DFT results

At the r2SCAN+rVV10 level, trimethyl(pyrrolidino)silane adsorbed on TiN(111), with a full layer of O in the places of the next N (associative (non-dissociative) adsorption at 1.08 nm⁻²) (remark: an idealized termination; a bond of the surface opens) shows a minimum N-Ti distance between adsorbate N and surface Ti of 2.09 Å, a largest change in Si–N bond distance upon adsorption of 0.102 Å, a largest change in C–N bond distance upon adsorption of 0.059 Å and a largest change in Si–C bond distance upon adsorption of -0.016 Å.